r²SCAN with HSE06 band edges run on petedunnite (ZnCaSi2O6) (C2/c), vacancy on the calcium sublattice (VCa) (remark: further charges may be stable) finished: unpaired electrons (charge -1) = 1, unpaired electrons (charge -2) = 0.00
r²SCAN with HSE06 band edges run on gallium(III) iodate (P63), substitutional chlorine on the oxygen site (ClO), on the 6c site with fractional coordinates (0.05, 0.22, 0.89) finished: unpaired electrons (charge +1) = 0.00, unpaired electrons (charge 0) = 1, unpaired electrons (charge -1) = 0.00
r²SCAN with HSE06 band edges run on lanthanum zirconium oxide (C2/m), substitutional chlorine on the oxygen site (ClO), on the 2c site with fractional coordinates (0, 0, 0.5) finished: unpaired electrons (charge +1) = 0.00, unpaired electrons (charge 0) = 1, unpaired electrons (charge -1) = 0.00
r²SCAN+rVV10 with HSE06 band edges run on InSb2S4Cl (C2/m), Sn on In's site finished: unpaired electrons (charge +1) = 0.00, unpaired electrons (charge 0) = 1, unpaired electrons (charge -1) = 0.00
r²SCAN with HSE06 band edges run on wurtzite beryllium monoxide, oxygen self-interstitial (O_i) (remark: further charges may be stable) finished: unpaired electrons (charge +1) = 1, unpaired electrons (charge 0) = 0.00, unpaired electrons (charge -2) = 0.00
r²SCAN with HSE06 band edges run on ekanite (ThCa2Si8O20), vacancy on the calcium sublattice (VCa) (remark: further charges may be stable) finished: unpaired electrons (charge -1) = 1, unpaired electrons (charge -2) = 0.00
r²SCAN with HSE06 band edges run on rhombohedral barium metatitanate, substitutional ruthenium on the barium site (RuBa) (remark: further charges may be stable) finished: unpaired electrons (charge +4) = 0.00, unpaired electrons (charge +2) = 2, unpaired electrons (charge +1) = 1, unpaired electrons (charge 0) = 0.00, unpaired electrons (charge -1) = 1, unpaired electrons (charge -2) = 0.00
r²SCAN with HSE06 band edges run on strontium nitride fluoride (Fd-3m), substitutional sulfur on the fluorine site (SF) (remark: further charges may be stable) finished: unpaired electrons (charge 0) = 1, unpaired electrons (charge -1) = 0.00